First-principles data

[r2SCAN on HSE06 geometries] hexagonal La2O3, strontium on the lanthanum site complexed with fluorine on the oxygen site, charge +1, spin 1/2, on the O site with 6 La at a mean 2.73 Å, about C1 symmetry, nucleus: Sr with 6 O at 2.38 to 2.83 Å and 1 F at 2.82 Å, part of the defect, 2.83 Å from the atom with the most spin (remark: a lower, rearranged state exists): ⁸⁷Sr QCC (eQV_zz/h) = 54.9 MHz, local spin population from Voronoi analysis = -0.002 electrons
[DD-PBE0 on HSE06 geometries] tetragonal SrTiO3 (I4/mcm), mercury on the titanium site, charge -1, spin 1/2, about C1 symmetry, nucleus: Sr with 11 O at 2.54 to 2.91 Å, 3.41 Å from the atom with the most spin, mean of 2 alike (remark: this charge is never the stable one; some of the distortion may be the host's own): ⁸⁷Sr QCC (eQV_zz/h) = -14.3 MHz, local spin population from Voronoi analysis = -0.002 electrons
[DD-PBE0 on HSE06 geometries] wurtzite GaN (P63mc), Sr on Ga's site, charge +1, spin 1, about Cs symmetry, nucleus: Sr with 5 N at 2.30 to 3.00 Å, part of the defect, 2.34 Å from the atom with the most spin (remark: the sign means little, as η is near 1): ⁸⁷Sr QCC (eQV_zz/h) = 54.5 MHz